Computed values

According to a mean-field microkinetic model on optB88-vdW//rev-vdW-DF2 (worse than guessing on published processes), thermal ALD of NiSi on Ni/Si-terminated NiSi(010) (axes b < a < c) from Ni(CO)4, then SiH3Cl (doses: 10 Pa for 2 s then 100 Pa for 10 s, with 5 s purges) (remark: this model missed its lab check; growth from the precursor alone may be false; the model has no sink for the precursor's carbon, so any that stays limits growth; saturation is unsure, as dense layers rebuild the surface; unlimited, CVD-like growth from an endless supply of gas, off the film's composition, with solid C favoured) has a net GPC (Ni, 300 °C) of 1700 atoms/nm², a net GPC (Si, 300 °C) of 3400 atoms/nm², a net GPC (Ni, 400 °C) of 17000 atoms/nm² and a net GPC (Si, 400 °C) of 26000 atoms/nm².
At the level of a mean-field microkinetic model on optB88-vdW//rev-vdW-DF2 (worse than guessing on published processes), thermal ALD of Ni2Si on Ni-terminated δ-Ni2Si(100) (axes b < a < c) from Ni(EtCp)2, then SiH2Cl2 (doses: 10 Pa for 2 s then 100 Pa for 10 s, with 5 s purges) (remark: this model missed its lab check; growth from the precursor alone may be false; the model has no sink for the precursor's carbon, so any that stays limits growth; some by-products' volatility is assumed; unlimited, CVD-like growth from an endless supply of gas, off the film's composition, with solid C favoured; the amount may depend on the film's assumed reach) shows a net GPC (Ni, 400 °C) of 55 atoms/nm² and a net GPC (Si, 400 °C) of 110 atoms/nm².
According to a mean-field microkinetic model on optB88-vdW//rev-vdW-DF2 (worse than guessing on published processes), thermal ALD of Ni on Ni(111) from Ni(acac)2, then chd (doses: 10 Pa for 2 s then 100 Pa for 10 s, with 5 s purges, acac: acetylacetonate, chd: 1,3-cyclohexadiene) (remark: this model missed its lab check; the model has no sink for the precursor's carbon, so any that stays limits growth; self-limited growth, with solid C favoured) has a net GPC (Ni, 200 °C) of 0.49 atoms/nm², a net GPC (Ni, 300 °C) of 2.2 atoms/nm² and a net GPC (Ni, 400 °C) of 0.41 atoms/nm².
At the level of a mean-field microkinetic model on r2SCAN+rVV10//rev-vdW-DF2 (worse than guessing on published processes), the thermal ALD cycle for NiSi2 on the Si-terminated (111) face of NiSi2 (first half-cycle Ni(acac)2, second half-cycle SiH2Cl2) (doses: 10 Pa for 2 s then 100 Pa for 10 s, with 5 s purges, acac: acetylacetonate) (remark: this model missed its lab check; the model has no sink for the precursor's carbon, so any that stays limits growth; some by-products' volatility is assumed; saturation is unsure, as dense layers rebuild the surface; no growth of NiSi2, with solid SiO2 favoured; that may be false, as this functional puts deposition too far uphill; not yet steady) shows a net GPC (Ni, 400 °C) of 0.00 atoms/nm² and a net GPC (Si, 400 °C) of 0.00 atoms/nm².